First-principles data

r²SCAN+D3(BJ) run on NbMoS3Se [No. 156], Cl incorporated on the S sublattice (Cl_S) (site 2 of 6), Cl doping level: 16.7% finished: electronic DOS in a window of about ±0.4 eV centered on the Fermi energy = 0.549 states/eV per atom
GFN1-xTB (tight binding) run on NbWSSe3 [No. 156] (remark: doubtful: it relaxed to a cell whose proportions differ from the given one's by over 8%) finished: electronic DOS in a window of about ±0.4 eV centered on the Fermi energy = 0.593 states/eV per atom
DFT (PBEsol) run on VTaC2 [No. 174] finished: electronic DOS in a window of about ±0.4 eV centered on the Fermi energy = 0.489 states/eV per atom
DFT (PBE) run on Ti2RuOs [Fm-3m] finished: electronic DOS in a window of about ±0.4 eV centered on the Fermi energy = 0.263 states/eV per atom